Formula & Case & Method & Remark & Shortest Ti-Ti distance within the cluster [Å] & Shortest distance to a surface O atom [Å] & Net Bader charge on the cluster [e] & Net Hirshfeld spin moment on the cluster [μB] & Adhesion energy against the free cluster frozen in this shape (positive if bound) [eV] \\
\hline
cluster of 2 Ti atoms on W(110) precovered with 0.5 ML of O at threefold sites in a (2×1) pattern & lowest form found, including any reaction with the surface & r2SCAN+rVV10 & it reacts with the surface, and a lower structure may well be missing & 2.79 & 1.80 & 3.11 & 0.0 & 10.45 \\